DFT results

Crystal; System; Functional; Remark; Energy of removal at the most favourable site found, using surface ligands where any are needed [eV]
Si(111), with one H on each top Si atom, after replacing 7.8 H per nm² by Br; removal of one surface atom as SiBr4(g), 1.15 nm² cell; HSE06//r2SCAN+rVV10; "not checked against measurements; an upper bound"; 5.98